YCoO3 (Pnma), Mg on Y's site by r2SCAN with HSE06 band edges (remark: further charges may be stable) → transition level above valence band (0/-1) 0.32 eV, transition level below conduction band (0/-1) 2.85 eV
Y3CuSiS7 (P63, #173), point defect Si_Cu by r2SCAN with HSE06 band edges (remark: further charges may be stable) → emission width at 300 K (hole capture at charge +1) 0.36 eV
InAsS3 (Cmc21, #36), point defect Ge_As by HSE06 → transition level above valence band (+1/-1) 0.71 eV, transition level below conduction band (+1/-1) 0.79 eV
α-quartz germanium(IV) oxide, interstitial Ar diffusion, neutral charge state by CCSD(T) embedded in RPA+ (remark: this method missed its lab check) → migration barrier (along [0 0 1]) 0.24 eV
Ga3AlP4 (I-42m, #121), point defect Si_Ga, site 2a at 0 0 0, in the growth that favours it most by r2SCAN with HSE06 band edges → formation energy with Fermi level at valence band top (charge +1) -1.00 eV, formation energy with Fermi level at valence band top (charge 0) 1.24 eV, formation energy with Fermi level at valence band top (charge -1) 3.71 eV
PtO2N2 (R-3m, #166), point defect Cl_O by r2SCAN+rVV10 with HSE06 band edges (remark: further charges may be stable) → emission width at 300 K (electron capture at charge +1) 0.43 eV
Bi2TiO5 (Cmc21, #36), (100) slab, outermost layer O, subsurface Bi, O and TiO, from the bulk band edges by r²SCAN → electron affinity 4.3 eV
CdAlAsSe (R3m), As on Se's site, in the growth that favours it most by r2SCAN+rVV10 with HSE06 band edges (remark: further charges may be stable) → formation energy with Fermi level in mid gap 0.51 eV
MgAu2F8 (P21/c, #14), point defect F_i by r2SCAN with HSE06 band edges → unpaired electrons (charge +1) 0.00, unpaired electrons (charge 0) 1, unpaired electrons (charge -1) 0.00
monoclinic lanthanum monosilicate, point defect Dy_La, site 4e at 0.01 0.12 0.23 by HSE06 (remark: further charges may be stable; 4f levels left out) → transition level above valence band (+2/0) 0.84 eV, transition level below conduction band (+2/0) 5.40 eV, transition level above valence band (0/-1) 5.93 eV, transition level below conduction band (0/-1) 0.31 eV
AgIn5S8 (F-43m), Sn on In's site, site 16e at 0.63 0.63 0.63 by r2SCAN with HSE06 band edges → transition level above valence band (+1/0) 0.94 eV, transition level below conduction band (+1/0) 0.01 eV
CsZn2HP2O8 (Cmce, #64), (010) slab, outermost layer a half-occupied layer of CsH, subsurface O, from the bulk band edges by r²SCAN → electron affinity 1.1 eV
Cd4TeSe3 (Pmm2, #25), point defect F_Se, site 1d at 0.5 0.5 0.28, in the growth that favours it most by r2SCAN+rVV10 with HSE06 band edges → formation energy with Fermi level in mid gap 0.85 eV
CH3N5OZn (Pbcm) by r2SCAN+rVV10 → energy above hull 152 meV/atom, cohesive energy 4.24 eV/atom, density 2.62 g/cm³
Mg4Se3S (Pmn21, #31), (110) slab, outermost layer MgS, subsurface MgSe, from the bulk band edges by HSE06 → ionization energy 6.8 eV
YbCoC2 (Amm2, #38) by r²SCAN → computed band gap 0.0 eV